Computed values

Compound & Space group & System & Theory & Remark & Result \\
\hline
Cu & Fm-3m, no. 225 & in shear on (111) along [1-10], other stresses relaxed & DFT (r2SCAN) & - & stiffness of the softest long-wavelength acoustic mode at a shear strain of 10.5% 10.0 GPa \\
MgF2 & P42/mnm & rutile-type structure, in tension along [001], other stresses relaxed & DFT (r2SCAN) & - & effective elastic modulus of the slowest sound wave at tensile strain ε = 15% 16.3 GPa; effective elastic modulus of the slowest sound wave at tensile strain ε = 17.5% 13.4 GPa \\
SiC & P63mc & wurtzite structure, in tension along [10-10], other stresses relaxed & DFT (r2SCAN) & - & effective elastic modulus of the slowest sound wave at tensile strain ε = 15% 107.0 GPa \\
Y2O3 & Ia-3 & bixbyite-type structure, in tension along [100], other stresses relaxed & DFT (r2SCAN) & past the first instability in r2SCAN & effective elastic modulus of the slowest sound wave at tensile strain ε = 20% 9.5 GPa \\
Ag & Fm-3m & in tension along [100], other stresses relaxed & DFT (r2SCAN) & - & effective elastic modulus of the slowest sound wave at tensile strain ε = 7.5% 3.1 GPa; effective elastic modulus of the slowest sound wave at tensile strain ε = 10% 0.2 GPa \\
Ge1 Te1 & R3m, no. 160 & polar rhombohedral structure, in compression along [0001], other stresses relaxed & DFT (r2SCAN) & past the first instability in r2SCAN & stiffness of the softest long-wavelength acoustic mode at 8% compressive strain -934.3 GPa; stiffness of the softest long-wavelength acoustic mode at 12% compressive strain 15.3 GPa; stiffness of the softest long-wavelength acoustic mode at 20% compressive strain 9.8 GPa; stiffness of the softest long-wavelength acoustic mode at 30% compressive strain 12.2 GPa \\